When an ordered monolayer of the carboxylic acid C12H24O2 (R-COOH → RCOO* + ½ H2, R = undecyl) on bare Ru(0001) surface (5.29 molecules per nm², 1 per cell) is calculated with rev-vdW-DF2 (remark: this kind of calculation missed its lab check; such changes were mostly too negative), the change in work function on coating is -1.82 eV.